Zr$_{4}$CuGe (space group No. 124) / DFT (r2SCAN) / gravimetric H$_{2}$ uptake in the first step: 0.52 %
Sc6Ni2Ru (space group I4/mcm) / DFT (r2SCAN) / gravimetric H$_{2}$ uptake in the first step: 0.83 %